DFT results

Crystal; Symmetry; System; Method; Remark; Isotropic ¹⁹³Ir hyperfine coupling a [MHz]
zinc-blende SiGe; F-43m; Ir on Si's site, an ordered alloy, charge 0, spin 1/2, about C3v symmetry, nucleus: Ir with 4 Ge at 2.38 to 2.39 Å, part of the defect and with the most spin; PBEsol on HSE06 geometries; "transition-metal guests' couplings missed their lab check; much of the isotropic part may be the PAW potential's error; the PAW potential made test molecules' isotropic parts too large; the orbital term is left out, and may be large; the isotropic part lacks core polarization"; 0.08
β-N4Si3; -; interstitial Ir (Ir_i), charge 0, spin 1/2, about C1 symmetry, nucleus: Ir with 3 N at 2.23 to 2.43 Å and 1 Si at 2.34 Å, part of the defect and with the most spin; DD-PBE0 on HSE06 geometries; "transition-metal guests' couplings missed their lab check; much of the isotropic part may be the PAW potential's error; the PAW potential made test molecules' isotropic parts too large; the orbital term is left out, and may be large; the isotropic part lacks core polarization"; 105
bixbyite In2O3; Ia-3; substitutional Ir impurity at the In site (Ir_In), charge +3, spin 3/2, on the In site with 6 O at a mean 2.18 Å, about S6 symmetry, nucleus: Ir with 6 O at 1.93 Å, part of the defect and with the most spin; DFT-HSE06; "transition-metal guests' couplings missed their lab check; much of the isotropic part may be the PAW potential's error; the PAW potential made test molecules' isotropic parts too large; the orbital term is left out, and may be large; the isotropic part lacks core polarization; in a test radical the isotropic part was over 25% off the all-electron value"; -65.7
monoclinic Ga2O3; -; substitutional Ir impurity at the Ga site (Ir_Ga), charge +2, spin 1, on the Ga site with 6 O at a mean 2.00 Å, about Cs symmetry, nucleus: Ir with 6 O at 1.91 to 2.01 Å, part of the defect and with the most spin; DD-PBE0 on HSE06 geometries; "transition-metal guests' couplings missed their lab check; much of the isotropic part may be the PAW potential's error; the PAW potential made test molecules' isotropic parts too large; the orbital term is left out, and may be large; the isotropic part lacks core polarization"; -84.7